antiparallel bilayer of boron phosphide with its upper layer shifted 7/12 of the cell's long diagonal from Ab Ac stacking, sites lettered from the bottom, anions in capitals, Ab Ba is at 1/3 | r²SCAN+rVV10 (remark: not checked against measurements) | energy relative to Ab Ba stacking -33.17 meV per unit cell | d<sub>int</sub> (distance between the layers' facing atomic planes) 3.743 Å